Simulation summary

[DFT (r2SCAN)] WRe₆B₃ [No. 186]: formation energy = -0.2 eV per atom
[DFT (r2SCAN)] Sr₄Ru₃O₁₂ [No. 148]: formation energy = -2.1 eV per atom